Simulation summary

Formula	Symmetry	Case	Method	Remark	Conduction band minimum below the vacuum level [eV]
monoclinic LuH2O2Cl(010)	P21/m, #11	5.2 Å film	DFT-r2SCAN	-	2.64
monoclinic Ga6Te4SeS	Cm, #8	2D sheet, 1 layer	rVV10	doubtful	4.10